When Sc on Al's site in α-AlF3 (space group R-3c) is calculated with DFT (r2SCAN), the shortest Sc–F separation, defect charge 0 is 1.99 angstrom, the magnitude of the Sc displacement from its lattice site for defect charge 0 is 0.00 angstrom, the shortest Sc–F separation, defect charge -1 is 2.07 angstrom and the magnitude of the Sc displacement from its lattice site for defect charge -1 is 0.00 angstrom.